Computed values

v2-sregTM run on TiPdGe (space group F-43m, no. 216) finished: theoretical minimum vertical band gap = 1.502 eV
r2SCAN+D3(BJ) run on BNbO4 (space group F-43m, no. 216) finished: theoretical electronic band gap = 4.98 eV